magnesium oxide (MgO) [Fm-3m, cubic], struck Mg lattice atom, [-1 -0.15 0.14] recoil in a 184-atom cell at 0 K, 6-fold O coordination, launched 12° from the vector to a bonded neighbour, initial line of flight passing 0.4 Å from the O atom 2.0 Å ahead / r2SCAN molecular dynamics / peak kinetic energy of any non-PKA atom (61.6 eV recoil): 33.7 eV / peak kinetic energy of any non-PKA atom (74 eV recoil): 40.7 eV / peak kinetic energy of any non-PKA atom (81 eV recoil): 44.4 eV / peak kinetic energy of any non-PKA atom (88.7 eV recoil): 48.3 eV
gaseous IrF3(NH2), name: amidotrifluoroiridium / ωB97M-V without VV10//ωB97X-D3(BJ) / magnitude of the dipole moment: 4.59 D
c-Si, Fe-Al pair (Fe_i–Al_Si), charge +1, spin 2, about Cs symmetry, nucleus: Si with 4 Si at 2.34 to 2.41 Å and 1 Fe at 2.47 Å, 2.47 Å from the atom with the most spin, mean of 2 alike / PBEsol on HSE06 geometries (remark: the isotropic part lacks core polarization) / ²⁹Si Fermi contact term: 1.96 MHz / anisotropic part b of the silicon-29 hyperfine interaction (where A∥ = a + 2b): 1.09 MHz
an isolated pair of neutral C and Ca atoms, lowest electronic state found, relative to the separate atoms / scalar-relativistic CCSD(T) (remark: not checked against measurements) / V(r = 1.4 Å): 3.891 eV / V(r = 1.5 Å): 2.425 eV / V(r = 1.6 Å): 1.428 eV / V(r = 1.8 Å): -0.141 eV / V(r = 2 Å): -1.414 eV
ordinary near-interface As–As bond in Al2O3/In0.5Ga0.5As(001) (As-terminated substrate), 1.2 Å into the In0.5Ga0.5As from interface 2, the lower As-terminated (001) face of In0.5Ga0.5As against Al2O3, total charge +1, reaction: among the atoms of As-H-As, a step that breaks As-As and As-H and forms As-As and O-H / r2SCAN + transition-state theory with a kT/h prefactor (remark: one path at one site in one model; a more direct path may be much lower; more than one step, with one saddle converged; not checked against measurements) / log10(k_forward [s⁻¹]), ZPE included, at 125 °C: -8.9 / log10(k_forward [s⁻¹]), ZPE included, at 400 °C: 0.2 / log10(k_reverse [s⁻¹]) at 125 °C, incl. ZPE: 7.1 / log10(k_reverse [s⁻¹]) at 400 °C, incl. ZPE: 9.7
intermetallic Lu2Au [Pnma, orthorhombic], crystal structure from r2SCAN, cell edges b, a, c in order of increasing length / PBEsol + Boltzmann transport with a constant mean free path (remark: not checked against measurements) / transverse Lorentz-force magnetoresistance Δρ/ρ (mean over three axes, B × MFP = 100 T nm): 3.4 % / transverse Lorentz-force magnetoresistance Δρ/ρ (mean over three axes, B × MFP = 1000 T nm): 73 % / orbital contribution to the longitudinal magnetoresistance at Bλ = 100 T nm, averaged over x, y and z: 1.9 % / orbital contribution to the longitudinal magnetoresistance at Bλ = 1000 T nm, averaged over x, y and z: 27 %
S on Zr's site in free-standing monolayer 1T-ZrS2 / r2SCAN+rVV10 + spin-orbit coupling (remark: one charge is never the lowest in HSE06 (negative U); an unsure charge correction; such values missed their lab check) / transition level ε(1+/2+) measured from the VBM: 0.26 eV / transition level ε(1+/2+) measured down from the CBM: 1.23 eV / absolute (+2/+1) transition level (vacuum level = 0): -6.50 eV
solid C8H24O12Si8 (SMILES C[Si]12O[Si]3(C)O[Si]4(C)O[Si](C)(O1)O[Si]1(C)O[Si](C)(O2)O[Si](C)(O3)O[Si](C)(O4)O1), molecular solid, R-3, 1 f.u. per primitive cell / rev-vdW-DF2 / mean distance between bonded silicon and oxygen atoms: 1.641 Å / mean distance between bonded silicon and carbon atoms: 1.843 Å / minimum intermolecular Si–H distance: 3.09 Å / minimum intermolecular Si–C distance: 3.87 Å / minimum intermolecular O–H distance: 2.67 Å
amorphous Ga2O3, O atom (bonded to 3 Ga at 1.85 to 2.00 Å), defect-free, quenched sample 2 / HSE06 on r2SCAN geometries (remark: such values missed their lab check; a learned potential made the glass) / ¹⁷O quadrupolar coupling constant C_Q: 4.87 MHz
N vacancy near the interface of pseudomorphic Al0.25Ga0.75N on GaN(0001), d = 6.2 Å from interface 2 into GaN, (000-1) N-face of GaN abutting Al0.25Ga0.75N, NN: 4 Ga / HISS (remark: one site in one model; the same calculation in HSE06 missed its lab check) / effective correlation energy U for defect charge q = +2: -0.06 eV / effective correlation energy U for defect charge q = +1: 2.77 eV / effective correlation energy U for defect charge q = 0: 0.06 eV
wurtzite GaN [P6_3mc, hexagonal], Sb substitutional on Ga (Sb_Ga), defects of charge +2 at 1×10²⁰ cm⁻³, no scattering by free electrons or holes, mean over crystal directions / HSE06 (partly with r2SCAN force constants) + T-matrix and Boltzmann transport (remark: the same calculation in r2SCAN missed its lab check on dopants that give free carriers; the defect's scattering is probably a little low) / suppression of the phonon thermal conductivity at 300 K: 36 % / increase in thermal resistivity at 300 K: 2.3 m K/kW
CH3CH2CH2 on Al-terminated Al3Ti(110) / RPBE//rev-vdW-DF2 (remark: the same calculation in rev-vdW-DF2 missed its lab check) / formation energy with CH4(g) and H2(g) as reference states: 2.53 eV
Al-doped rutile TiO2 with 1 Al replacing Ti and 1 interstitial H per 8 formula units, (110) film with in-plane lattice fixed to MoO2, most favorable arrangement found, P1 symmetry, a ≤ b in the ideal rutile frame, one domain, fixed-cell response at 0 K / DFT (PBEsol) (remark: the same calculation in r2SCAN+rVV10 missed its lab check; undoped rutile TiO2 comes out much too soft) / orientationally averaged static dielectric constant: 55.0 / static dielectric constant perpendicular to the film: 53.7 / static dielectric constant ε_0 in the a direction: 43.8 / zero-frequency dielectric constant for E ∥ b: 43.3 / total (ionic + electronic) dielectric constant in the c direction: 78.0
Si2N2O [Cmc2_1, orthorhombic], O-F pair (O_N–F_O), charge -2, atom: F with 1 Si at 1.81 Å, part of the defect / r2SCAN meta-GGA / ground-state Bader charge of F: -0.89 e
monoclinic (P21/c) ZrO2 with Fe on 12.5% of the cation sites and compensating vacancies on 3.12% of the O sites, stress-free, one quasi-random Zr28Fe4O62 cell / DFT-LDA (remark: not checked against measurements) / relative energy with respect to the ferroelectric Pca2_1 phase: -30.7 meV per formula unit
gas-phase reaction [Zn(vinyl)2]2 → 2 Zn(vinyl)2 / ωB97M-V//PBE0-D3(BJ) (remark: not checked against measurements; the dimer is a loose pair) / enthalpy change of dissociation at 298 K: 43.8 kJ mol⁻¹ / reaction Gibbs free energy at 298 K and 1 bar: -11 kJ mol⁻¹ / reaction Gibbs free energy at 500 K and 1 bar: -49 kJ mol⁻¹ / reaction Gibbs free energy at 700 K and 1 bar: -87 kJ mol⁻¹
charge-compensated Y/Ce co-doped polar orthorhombic ZrO2 (Pca2_1) with Y on 6.25% and Ce on 3.12% of cation sites and vacancies on 1.56% of O sites, fully relaxed Zr29Y2CeO63 supercell, one special quasi-random structure / HSE06 hybrid DFT (remark: not checked against measurements) / B_VRH: 202 GPa / G_VRH: 97 GPa
OH-covered Cu2O(100) (5.6 bridging OH per nm²), a model for native Cu oxide, tricarbonyl(trimethylenemethane)ruthenium adsorbed on a full inhibitor layer of aniline (bound by aniline + OH* → C6H6N* + H2O; 4.2 per nm²), less one molecule per cell,, surface cell area 1.43 nm², p = 10 Pa / transition-state theory on rev-vdW-DF2//r2SCAN+rVV10 (remark: not checked against measurements; with estimated vibrations) / base-10 logarithm of the equilibrium fractional coverage of the intact adsorbate at 250 °C, without reactions: -9.8
HfAuGa [P-6m2], r2SCAN structure / r2SCAN + spin-orbit coupling / Sharvin conductance per unit area through the (0001) plane: 0.194 ×10¹⁵ S/m² / Sharvin conductance per unit area through the (10-10) plane: 0.176 ×10¹⁵ S/m² / Sharvin conductance per unit area through the (11-20) plane: 0.179 ×10¹⁵ S/m² / Sharvin conductance per unit area through the (10-11) plane: 0.188 ×10¹⁵ S/m²
Langmuir–Hinshelwood step Al(C2H5)(a) + H(a) → Al(a) + C2H6(a) on the Al-terminated (110) face of Al3Ta / harmonic transition-state theory on optB88-vdW//rev-vdW-DF2 (remark: the same calculation in rev-vdW-DF2 missed its lab check on barriers; a lower minimum lies just before the saddle) / log10(k_f/s⁻¹) at 200 °C, per site at unit coverages: -1.0 / log10(k_f/s⁻¹) at 300 °C, per site at unit coverages: 1.5 / log10(k_f/s⁻¹) at 400 °C, per site at unit coverages: 3.2
Ru(0001) slab with an ordered (2×2) overlayer of O adatoms in threefold hcp positions (¼ monolayer), I atom (bonded to 3 Ru of the surface) of reacted SiH2I2 (split into HISi (on O and Ru), H (on Ru) and I (on Ru)), adsorbed at a surface density of 0.99 × 10¹⁴ per cm² / PBEsol ΔSCF on r2SCAN+rVV10 geometries (remark: not checked against measurements; other products may be lower) / ΔE_B(I 3d5/2) relative to Si-bonded I in SiH2I2 gas with the surface's pre-adsorption work function added: -1.57 eV
interstitial fluorine at the (101) twin boundary in C54 TiSi2, one solute atom per 0.80 nm², Miller indices for the setting with short a, intermediate b and long c / RPBE (remark: not checked against measurements) / Rice-Wang ΔW_sep per solute, most favorable free-surface site on either side of the fracture (< 0 embrittling): -4.26 eV
O vacancy holding one H in amorphous In-Zn oxide (In:Zn = 1:1), site mean / r2SCAN + transition-state theory (remark: a learned potential made the glass; not checked against measurements; only 9 of 21 sites gave a value; in r2SCAN it would probably ionise first at some sites) / lg(k/s⁻¹) for the lowest-barrier H jump from metal to metal at 100 °C in charge state +1: -5.1 / lg(k/s⁻¹) for the lowest-barrier H jump from metal to metal at 250 °C in charge state +1: 0.3 / lg(k/s⁻¹) for the lowest-barrier H jump from metal to metal at 400 °C in charge state +1: 3.2
diamond-cubic Ge [Fd-3m, cubic], P-Al pair (P_Ge–Al_Ge), at the measured lattice, charge 0, atom: Al with 1 P at 2.41 Å and 3 Ge at 2.45 to 2.46 Å, part of the defect / r2SCAN ΔSCF (remark: such values missed their lab check, which had only other elements; one k-point can split like atoms by about 0.3 eV) / Al 2p core-level binding energy shift relative to substitutional Al on the Ge site in charge state -1: 0.67 eV / initial-state term of ΔE_B(Al 2p) (reference: Al on the Ge site, defect charge -1): 0.62 eV / final-state screening term in ΔE_B(Al 2p) relative to Al_Ge(q = -1): 0.05 eV
methylated amorphous SiO2 as a model for SiOCH, with 2.8 Si–CH3 nm⁻² and 1.4 OH nm⁻², reaction O-H* + PCl3 → O-PCl2* + HCl, 1.45 nm² periodic slab model / optB88-vdW//r2SCAN+rVV10 (remark: r2SCAN+rVV10 missed its lab check on barriers; one patch of a glass that a learned potential made; the slab may have a lower form) / ΔE‡ (from the adsorbed state): 1.38 eV / ΔE_TS (vs. separated reactants): 0.68 eV
nickel rhodium phosphide (NiRhP) [P-62m, hexagonal], r²SCAN geometry / LAK / ρ₀λ product along a (constant mean free path approximation): 18.7 ×10⁻¹⁶ Ω m² / product of bulk resistivity and electron mean free path for current along c, with constant mean free path: 19.1 ×10⁻¹⁶ Ω m² / ρ×λ figure of merit (constant mean free path, from the isotropic average of the conductivity tensor): 18.9 ×10⁻¹⁶ Ω m²
a single Zn adatom on W(110), unreacted with the surface / RPBE (remark: the same calculation in r2SCAN+rVV10 missed its lab check) / adatom binding energy E_b, free-atom reference (positive = bound): 1.13 eV
2H-MoS2 [P6_3/mmc, hexagonal], Na substitutional on Mo (Na_Mo), under the most favourable growth conditions for the dopant, Δμ_Na = -1.89 eV and Δμ_Mo = -2.72 eV relative to the elemental phases / r2SCAN+rVV10 with HSE06 band edges (remark: a lower state may be missing; an unsure finite-size correction; not checked against measurements) / formation energy in the -3 charge state with the Fermi level at the valence band maximum: 7.33 eV
gas-phase dissociative ionization e⁻ + Sc(MeCp) → Sc⁺ + MeCp + 2 e⁻ / r2SCAN-D4//ωB97X-D3(BJ) (remark: not checked against measurements; an electronic state is unsure) / thermochemical onset at 0 K: 9.96 eV
corundum (Al2O3), C interstitial defect (C_i), charge +4, atom: O with 1 C at 1.43 Å and 3 Al at 1.93 to 2.16 Å, 1.4 Å from the defect / r2SCAN meta-GGA (remark: metastable, as the same atoms form a lower defect) / ground-state Bader charge of O: -1.40 e / change in O Bader charge relative to the perfect crystal: 0.27 e
monoclinic ZrO2, C interstitial defect (C_i) / r2SCAN with HSE06 band edges (remark: a lower state may be missing; an unsure finite-size correction; the host's gap may be too narrow) / transition level ε(2+/4+) measured from the VBM: 2.24 eV / transition level ε(2+/4+) measured down from the CBM: 2.97 eV
[Ga(H2O)6]³⁺(aq) + C2H6O7P2²⁻(aq) ⇌ [Ga(C2H6O7P2)(H2O)4]⁺(aq) + 2 H2O, ligand, in any protonation state: 1-hydroxyethane-1,1-diphosphonate / LC-ωPBE-D3(BJ)/SMD//B3LYP-D4 with no outer waters (remark: the same calculation in ωB97M-V/SMD missed its lab check; the method's mean absolute error on like measurements is 8.8 log units) / log10 of the association constant at 25 °C: 25.8